First-principles data

DFT (PBEsol) predicts that rock-salt MgSe (Fm-3m) (+3% uniaxial strain along [110], other dimensions held) has a me* of 0.29 m_0. DFT (PBE) gives B3 ZnO a me* of 0.12 m_0. In experiments on ZnO (P63mc), the electron mass is 0.24 m_e (298 K). GLLB-SC predicts that Ge₂STe (R3m) (+0.5% isotropic strain within the (0001) plane) has a me* of 0.32 m_0. r2SCAN+rVV10 predicts that Rb₂Sb₂Al₂O₇ (P3̄m1) (same cell size and shape as K₂Sb₂Al₂O₇) has a me* of 0.65 m_0.